Simulation summary

Task: estimate the r²SCAN+rVV10 result for UTlK₂S₄ (#10).
Answer: mean electron effective mass 30.00 m_e

Q: What does r²SCAN+rVV10 give for GaCdCl₅ (#15)?
A: The mean electron effective mass is 0.42 m_e.

Q: What does r²SCAN+rVV10 give for UPa₃Cs₄S₁₂ (#229)?
A: The mean electron effective mass is 7.60 m_e.

Task: estimate the r²SCAN+rVV10 result for C₃H₁₂BiCl₃N₆S₃ (#9).
Answer: mean electron effective mass 2.20 m_e

Task: estimate the r²SCAN result for VMgAsO₆ (#163).
Answer: mean electron effective mass 1.20 m_e

Q: What does r²SCAN give for Mo₂AcNaO₈ (#82)?
A: The mean electron effective mass is 2.50 m_e.

Task: estimate the r²SCAN result for K₂GeSi₃O₉ (#176).
Answer: mean electron effective mass 0.47 m_e

Q: What does r²SCAN+U+rVV10 give for Pb3VBr2Cl6 (C2/m)?
A: The mean electron effective mass is 1.10 m_e.